Computed values

Within rev-vdW-DF2, the reaction CH3CNC* + O* → CH2CNC* + OH* on Ru(10-15) is found to have a breaking C-H bond distance at the TS of 1.50 Å, a TS H···O distance (bond formation) of 1.19 Å, an imaginary frequency of the transition state (magnitude, rigid slab) of 1458 cm⁻¹, a net adsorbate charge at the transition state from Bader analysis of -1.41 e and a ZPE correction to the forward barrier of -0.16 eV.